DFT results

With r2SCAN+rVV10, we obtain for WTe₃Se₈ in #166 (remark: without LO-TO splitting) a highest zone-center phonon frequency of 216 cm-1.
Calculations on Cd₃Zn₅S₆Se₂ in #156 with DFT (PBEsol) (remark: doubtful) yield a mean electronic relative permittivity of 6.673 and a long-wavelength refractive index (mean over directions) of 2.583.
Calculations on Ga₄AlP₂As₃ in #160 (+3% biaxial strain in the (0001) plane, other dimensions held) with DFT (PBEsol) yield an energy relative to the unstrained cell of 21.51 meV/atom and a mean in-plane stress, positive in tension of 4.945 GPa.
With r2SCAN meta-GGA, we obtain for rhombohedral KIO3 in R3m a calculated smallest direct gap of 2.930 eV. When KIO3 (P1) is measured, the optical gap is 4.02 eV (single crystal, 298 K, optical absorption edge).
Calculations on SiGe7 in Pmm2 with DFT (PBEsol) (remark: doubtful: the gap is so narrow that the bands may be crossed or inverted) yield a calculated smallest direct gap of 0.308 eV.
Calculations on In5B2AsSb6 in R3m with HSE06 hybrid DFT yield a formation energy of 0.13 eV/atom.
Calculations on Ti₃WSSe₇ in #6 with r2SCAN+rVV10 yield a volume of 21.6 Å³/atom.
Calculations on TiRuV₂N₄ in #156 with r2SCAN meta-GGA yield a volume of 10.6 Å³/atom.
With MEAM (force field), we obtain for B2 CoAl in Pm-3m (+4.5% shear strain between [001] and [110]) (remark: without LO-TO splitting) a highest zone-center phonon frequency of 345 cm-1.
Calculations on MoCo₄Al₃ in #123 with SevenNet-0 (machine-learned potential) yield a formation energy of -0.45 eV/atom.
With PET-OMAD-S (machine-learned potential), we obtain for La2Pd2GeAs in P-6m2 a volume of 21.9 Å³/atom.
Calculations on Ba₂ReH₇ in #8 (+1.6% biaxial strain in the (001) plane) with DFT (PBEsol) yield a volume of 14.2 Å³/atom.
With r2SCAN meta-GGA, we obtain for In₂AlGaAs₂Sb₂ in #6 (+3% biaxial strain in the (001) plane) a volume of 29.9 Å³/atom.
Calculations on SnHg₃S₄ in #215 with DFT (PBEsol) yield a formation energy of -0.17 eV/atom.
Calculations on SnHfSi₂O₈ in #65 with PET-OMAD-S (machine-learned potential) (remark: without LO-TO splitting) yield a highest zone-center phonon frequency of 846 cm-1.
Calculations on RbKCaH₄ in #107 (+5.4% shear strain between [001] and [100]) with revTPSS yield an energy relative to the unstrained cell of 2.179 meV/atom and a shear stress of 0.650 GPa.
Calculations on Cu3Co4Ge2 in P-3m1 with HSE06 hybrid DFT (remark: doubtful) yield a formation energy of -0.03 eV/atom.
Calculations on Cs2Y2S3Te in P3m1 (-3% biaxial strain in the (0001) plane) with r2SCAN meta-GGA yield a calculated smallest direct gap of 1.696 eV.
Calculations on Ga₃AlPAs₃ in #25 with revM06 yield a calculated band gap of 3.28 eV.
With rVV10, we obtain for Bi₃SbSe₂Te₄ in #6 a shear modulus (Hill average) of 19.48 GPa, a Young's modulus (Hill average) of 49.10 GPa, a highest zone-centre vibration of the computed cell of 151.3 cm⁻¹, an energy of mixing from Sb2SeTe2 and Bi2SeTe2 in the R-3m structure of 1.104 meV/atom and a Poisson's ratio (Hill average) of 0.260.
With r2SCAN meta-GGA, we obtain for Ni₄CuAgAl₆ in #12 a mean distance from Cu to its 14 nearest neighbours of 2.725 Å and a mean distance from Ag to its 14 nearest neighbours of 2.735 Å.
Calculations on Cu₂CdSiSTe₃ in #8 with r2SCAN meta-GGA yield a hole mass (harmonic mean over directions) of 0.248 m_e.
Calculations on Ag₂Sc₄BiAsSe₄ in #21 with DFT (PBEsol) yield a volume of 28.1 Å³/atom.
With r2SCAN meta-GGA, we obtain for GaAl₃N₄ in #160 (-1% biaxial strain in the (0001) plane) a strain normal to the (0001) plane of 0.372 %.